Computed values

1. neutral complex [GeF(OH)(H2O)2] in water, seesaw, S = 0: ωB97M-V/SMD//B3LYP-D4 with no outer waters energy of the highest occupied molecular orbital -9.207 eV, lowest unoccupied MO energy (orbital may be spatially diffuse) 0.994 eV, ΔG_solv (implicit solvent) -100.3 kJ mol⁻¹, dipole moment μ 7.04 D
2. aqueous [Zr(H2PO4)2(H2O)6]²⁺, square antiprismatic, singlet, ligand bound by 2 phosphoryl O, protonated at phosphoryl O ×4; ligand, in any protonation state: phosphate: ωB97M-V/SMD//B3LYP-D4 with no outer waters energy of the highest occupied molecular orbital -11.106 eV, lowest unoccupied MO energy (orbital may be spatially diffuse) 0.337 eV, ΔG_solv (implicit solvent) -1022.2 kJ mol⁻¹, μ about the COM 31.31 D
3. [Hg(C6H5N3)(H2O)5]²⁺ dissolved in water, distorted octahedral, singlet, ligand bound by 1 ring N, protonated at ring N; ligand, in any protonation state: benzotriazole: ωB97M-V/SMD//B3LYP-D4 with no outer waters energy of the highest occupied molecular orbital -9.453 eV, lowest unoccupied MO energy (orbital may be spatially diffuse) -0.058 eV, ΔG_solv (implicit solvent) -805.4 kJ mol⁻¹, μ about the COM 6.48 D
4. [Sn(C3H3O4)(H2O)3]⁺ in aqueous solution, distorted seesaw, singlet, ligand bound by 1 carboxyl O, protonated at carboxyl O; ligand, in any protonation state: malonate: ωB97M-V/SMD//B3LYP-D4 with no outer waters energy of the highest occupied molecular orbital -10.080 eV, lowest unoccupied MO energy (orbital may be spatially diffuse) 0.491 eV, ΔG_solv (implicit solvent) -313.7 kJ mol⁻¹, μ about the COM 10.04 D
5. [Ge(C2H2O3)(OH)4]²⁻ in aqueous solution, octahedral, singlet, ligand bound by 1 alcohol O and 1 carboxyl O; ligand, in any protonation state: glycolate: ωB97M-V/SMD//B3LYP-D4 with no outer waters energy of the highest occupied molecular orbital -9.348 eV, lowest unoccupied MO energy (orbital may be spatially diffuse) 0.897 eV, ΔG_solv (implicit solvent) -863.7 kJ mol⁻¹, μ about the COM 4.13 D
6. [Pd(C2H8N2)2]²⁺ dissolved in water, square planar, singlet, ligand bound by 4 amine N; ligand, in any protonation state: ethylenediamine: ωB97M-V/SMD//B3LYP-D4 with no outer waters energy of the highest occupied molecular orbital -9.972 eV, lowest unoccupied MO energy (orbital may be spatially diffuse) 0.531 eV, ΔG_solv (implicit solvent) -788.3 kJ mol⁻¹, μ about the COM 0.00 D
7. [Ru(C6H5O7)(H2O)3]- in aqueous media, octahedral, singlet, ligand bound by 1 alcohol OH and 2 carboxyl O, protonated at coordinated alcohol O; ligand, in any protonation state: citrate: ωB97M-V/SMD//B3LYP-D4 with no outer waters energy of the highest occupied molecular orbital -7.592 eV, lowest unoccupied MO energy (orbital may be spatially diffuse) 0.649 eV, ΔG_solv (implicit solvent) -460.8 kJ mol⁻¹, μ about the COM 25.60 D
8. [TeF3(OH)2]- in aqueous media, distorted square-pyramidal environment, total spin 0: ωB97M-V/SMD//B3LYP-D4 with no outer waters energy of the highest occupied molecular orbital -10.108 eV, lowest unoccupied MO energy (orbital may be spatially diffuse) 0.718 eV, ΔG_solv (implicit solvent) -256.5 kJ mol⁻¹, μ about the COM 1.44 D